Simulation summary

## Na<sub>2</sub>BaMgP<sub>2</sub>O<sub>8</sub> (space group P-3), (0001) in-plane biaxial strain of -0.75%
PBE results
minimum optical phonon frequency ω<sub>min</sub> at the Γ point (imaginary modes negative): 82.49 cm-1
average ε<sub>∞</sub>: 2.794
zero-frequency electronic refractive index (directional average): 1.671
refractive index difference n<sub>e</sub> − n<sub>o</sub>: -0.005

## V<sub>2</sub>AuGa (space group P4/mmm)
PBEsol results
remark: doubtful
theoretical energy gap: 0.00 eV